gas-phase dissociative electron attachment e⁻ + CoCl2(SMe2) → CoCl(SMe2) + Cl⁻ by B2GP-PLYP-D3(BJ)//ωB97X-D3(BJ) (remark: not checked against measurements) → thermochemical onset at 0 K -0.24 eV
gas-phase DEA reaction CHCl3 + e⁻ → CHCl2 + Cl⁻ by r²SCAN-D4//ωB97X-D3(BJ) (remark: not checked against measurements) → thermochemical onset at 0 K -0.60 eV
the gas-phase dissociative ionization e⁻ + RuCp(allyl)(CO) → Ru(allyl)(CO)⁺ + Cp + 2 e⁻ by ωB97M-V//ωB97X-D3(BJ) (remark: not checked against measurements) → thermochemical onset at 0 K 11.25 eV
gas-phase dissociative ionization e⁻ + phenol → Ph⁺ + OH + 2 e⁻ by PBE0-D3(BJ)//ωB97X-D3(BJ) → thermochemical onset at 0 K 12.93 eV
the gas-phase dissociative ionization e⁻ + SiH3(tBu) → SiH2(tBu) + H⁺ + 2 e⁻ by r²SCAN-D4//ωB97X-D3(BJ) (remark: not checked against measurements) → thermochemical onset at 0 K 17.35 eV
dissociative electron ionisation of an isolated CoF3 molecule into CoF2⁺, atomic fluorine and 2 outgoing electrons by PBE0-D3(BJ)//ωB97X-D3(BJ) (remark: not checked against measurements) → thermochemical onset at 0 K 14.02 eV
process SnCl3(OCH2CF3)(g) + e⁻ → SnCl3(g) + OCH2CF3⁺(g, rearranged) + 2e⁻ by ωB97M-V//ωB97X-D3(BJ) (remark: not checked against measurements) → thermochemical onset at 0 K 10.93 eV
dissociative (e,2e) reaction of gas-phase CH2FI leading to neutral CHFI and the H⁺ ion by r²SCAN-D4//ωB97X-D3(BJ) → thermochemical onset at 0 K 17.58 eV
gas-phase dissociative electron attachment e⁻ + SiCl2(NMe3) → SiCl2⁻ + NMe3 by B2GP-PLYP-D3(BJ)//ωB97X-D3(BJ) (remark: not checked against measurements) → thermochemical onset at 0 K 0.05 eV
gas-phase ion-pair dissociation e⁻ + PdOBr → PdO⁺ + Br⁻ + e⁻ by B2GP-PLYP-D3(BJ)//ωB97X-D3(BJ) (remark: not checked against measurements) → thermochemical onset at 0 K 8.35 eV
gas-phase DEA reaction YCl3 + e⁻ → YCl2 + Cl⁻ by r²SCAN-D4//ωB97X-D3(BJ) (remark: not checked against measurements) → thermochemical onset at 0 K 1.75 eV
reaction CHBr2(g) + e⁻ → CHBr⁻(g) + Br(g) by r²SCAN-D4//ωB97X-D3(BJ) (remark: not checked against measurements) → thermochemical onset at 0 K 1.63 eV
gas-phase dissociative electron attachment e⁻ + TeMeCl → TeCl + CH3⁻ by B2GP-PLYP-D3(BJ)//ωB97X-D3(BJ) (remark: not checked against measurements) → thermochemical onset at 0 K 2.22 eV
reaction PO2H(g) + e⁻ → PO2⁻(g) + H(g) by PBE0-D3(BJ)//ωB97X-D3(BJ) (remark: not checked against measurements) → thermochemical onset at 0 K 0.07 eV
gas-phase ion-pair formation e⁻ + MoO2(OMe)2 → MoO(OMe)2⁺ + O⁻ + e⁻ by CCSD(T)//ωB97X-D3(BJ) (remark: not checked against measurements; some of this molecule's thresholds have a large triples correction) → thermochemical onset at 0 K 12.40 eV
dissociative ionization of gaseous Sb(CF3)2 to Sb(CF3)⁺ + CF3 + 2e⁻ by electron impact by r²SCAN-D4//ωB97X-D3(BJ) (remark: not checked against measurements) → thermochemical onset at 0 K 11.09 eV
gas-phase dissociative ionization e⁻ + Cu(acac)(PH3) → Cu(PH3)⁺ + acac + 2 e⁻, acac: acetylacetonato by PBE0-D3(BJ)//ωB97X-D3(BJ) (remark: not checked against measurements) → thermochemical onset at 0 K 10.05 eV
reaction CHFCl2(g) + e⁻ → CFCl2⁻(g) + H(g) by PBE0-D3(BJ)//ωB97X-D3(BJ) (remark: not checked against measurements) → thermochemical onset at 0 K 2.09 eV
gas-phase DEA reaction GeHI + e⁻ → GeI + H⁻ by B2GP-PLYP-D3(BJ)//ωB97X-D3(BJ) (remark: not checked against measurements) → thermochemical onset at 0 K 2.15 eV
gas-phase dissociative electron attachment e⁻ + GeH3(OtBu) → GeH3 + OtBu⁻ by ωB97M-V//ωB97X-D3(BJ) (remark: not checked against measurements) → thermochemical onset at 0 K 1.92 eV
gas-phase dissociative attachment (e + ZnCl(NC4H8) → NC4H8⁻ + ZnCl), ligand: pyrrolidino by PBE0-D3(BJ)//ωB97X-D3(BJ) (remark: not checked against measurements) → thermochemical onset at 0 K 2.22 eV
gas-phase ion-pair dissociation e⁻ + GaH(OH) → Ga(OH)⁺ + H⁻ + e⁻ by PBE0-D3(BJ)//ωB97X-D3(BJ) (remark: not checked against measurements) → thermochemical onset at 0 K 9.97 eV
gas-phase DEA reaction Si(O)H(OH) + e⁻ → SiO(OH) + H⁻ by PBE0-D3(BJ)//ωB97X-D3(BJ) (remark: not checked against measurements) → thermochemical onset at 0 K 2.98 eV
gas-phase dissociative ionization e⁻ + MoCl3(NCMe)2 → MoCl2(NCMe)2 + Cl⁺ + 2 e⁻, NCMe: acetonitrile by B2GP-PLYP-D3(BJ)//ωB97X-D3(BJ) (remark: not checked against measurements) → thermochemical onset at 0 K 16.34 eV
the gas-phase dissociative ionization e⁻ + Rh(thd)(CO)2 → Rh(thd)(CO) + CO⁺ + 2 e⁻, thd: 2,2,6,6-tetramethyl-3,5-heptanedionato by PBE0-D3(BJ)//ωB97X-D3(BJ) (remark: not checked against measurements) → thermochemical onset at 0 K 16.29 eV
dissociative ionization of gaseous GaCl(NH2) to GaCl⁺ + NH2 + 2e⁻ by electron impact by B2GP-PLYP-D3(BJ)//ωB97X-D3(BJ) (remark: not checked against measurements) → thermochemical onset at 0 K 11.21 eV
gas-phase dissociative electron attachment e⁻ + Ge(OH)(Me-amd) → Ge(OH)⁻ + Me-amd, Me-amd: N,N'-dimethylacetamidinato by PBE0-D3(BJ)//ωB97X-D3(BJ) (remark: not checked against measurements) → thermochemical onset at 0 K 2.93 eV
gas-phase dissociative ionization e⁻ + SiEtCl2 → SiCl2⁺ + C2H5 + 2 e⁻ by r²SCAN-D4//ωB97X-D3(BJ) (remark: not checked against measurements) → thermochemical onset at 0 K 11.28 eV
the gas-phase ion-pair formation e⁻ + SnFCl2 → SnFCl⁺ + Cl⁻ + e⁻ by CCSD(T)//ωB97X-D3(BJ) (remark: not checked against measurements) → thermochemical onset at 0 K 8.62 eV
gas-phase dissociative electron attachment e⁻ + ZrCl3(NHtBu) → ZrCl3 + NHtBu⁻ by PBE0-D3(BJ)//ωB97X-D3(BJ) (remark: not checked against measurements) → thermochemical onset at 0 K 3.47 eV
gas-phase ion-pair formation e⁻ + VO(OiPr)3 → V(OiPr)3⁺ + O⁻ + e⁻ by ωB97M-V//ωB97X-D3(BJ) (remark: not checked against measurements) → thermochemical onset at 0 K 10.82 eV
the gas-phase dissociative ionization e⁻ + Ru(CO)(NH3) → Ru(NH3) + CO⁺ + 2 e⁻ by PBE0-D3(BJ)//ωB97X-D3(BJ) (remark: not checked against measurements; a ground state's spin is unsure) → thermochemical onset at 0 K 16.91 eV